r²SCAN+rVV10 run on RaPb2F6 [I4/mmm] finished: density = 7.57 g/cm³, ΔE vs. competing phases = 25 meV per atom, energy of cohesion = 4.54 eV per atom
r²SCAN+D4 run on TiHgO3 [C2/m, #12] finished: density = 7.17 g/cm³, ΔE vs. competing phases = 22 meV per atom
r2SCAN run on HfN [P6_3/mmc, #194] finished: density = 13.75 g/cm³, energy of cohesion = 7.49 eV per atom, total density of states (TDOS) at E_F = 0.099 per eV per atom [observed: HfN (NaCl type, Fm-3m): cohesive energy = 7.99 eV per atom; HfN (fcc, Fm-3m): density = 13.84 g/cm³ (theoretical density)]
r2SCAN run on Pd2YSi2 [I4/mmm, #139] finished: density = 7.01 g/cm³, energy of cohesion = 5.31 eV per atom, total density of states (TDOS) at E_F = 0.42 per eV per atom
r2SCAN run on TlCl [Fm-3m] finished: density = 5.98 g/cm³, ΔE vs. competing phases = 7 meV per atom, energy of cohesion = 2.86 eV per atom [observed: density = 6.37 g/cm³ (NaCl structure); TlCl (Pm-3m): cohesive energy = 2.6 eV per atom]
r2SCAN run on Mg2PtIn2 [P4/mmm] finished: density = 7.71 g/cm³, energy of cohesion = 3.21 eV per atom, total density of states (TDOS) at E_F = 0.33 per eV per atom
r²SCAN+rVV10 run on ZnPdSr2Sb2 [P-6m2, #187] finished: density = 6.00 g/cm³, ΔE vs. competing phases = 80 meV per atom, energy of cohesion = 3.50 eV per atom, total density of states (TDOS) at E_F = 0.44 per eV per atom
PBEsol run on Zr2SiN [P6_3/mmc, #194] finished: density = 6.17 g/cm³, total density of states (TDOS) at E_F = 0.39 per eV per atom